According to r²SCAN+U, orthorhombic Cu2NiTeO6(101) (Ibca) has a specific surface energy of 1.18 J m⁻².
At the DFT-r2SCAN level, tetragonal LiSr4Si4N8F(100) (P4nc) (remark: may be polar) shows a specific surface energy of 1.63 J m⁻².
At the DFT-r2SCAN level, the (11-23) surface of Nb2Fe3Al (P63/mmc) shows a specific surface energy of 2.68 J m⁻².
According to DFT-r2SCAN, tetragonal MgTi4Co5(001) (P4/mmm) has a specific surface energy of 1.54 J m⁻².
At the DFT-r2SCAN level, tetragonal Nb4CrSi3(210) (I4/mcm) shows a specific surface energy of 2.50 J m⁻².
At the DFT-r2SCAN level, monoclinic La2Cu5Ga3(001) (Pm) shows a specific surface energy of 1.07 J m⁻².
At the r²SCAN+rVV10 level, monoclinic K5Bi4(201) (C2/m) shows a specific surface energy of 0.32 J m⁻².
According to DFT-r2SCAN, monoclinic Hf3ZrO(100) (Cm) has a specific surface energy of 1.86 J m⁻².
According to rev-vdW-DF2, monoclinic NbTe3(100) (P21/m) (remark: perhaps lowered by a distortion) has a specific surface energy of 0.15 J m⁻².
At the DFT-r2SCAN level, orthorhombic Mg3Al2Ge3(011) (Pnma) shows a specific surface energy of 0.73 J m⁻².
At the DFT-r2SCAN level, triclinic ordered Hg0.4375Cd0.0625Zn0.5S(321) (P1) shows a specific surface energy of 0.32 J m⁻².
At the r²SCAN+rVV10 level, trigonal SnSb4Se7(0001) (P-3m1) shows a specific surface energy of 0.16 J m⁻².